Within r²SCAN, cubic ScIrPdSn (F-43m) is found to have an ε_2^inter(3 eV) of 12 and an ε_2^inter(5 eV) of 15.